First-principles data

DFT (r2SCAN) run on Ti4VN4 (space group I4/m), (001) surface finished: surface energy per unit area = 1.66 J/m²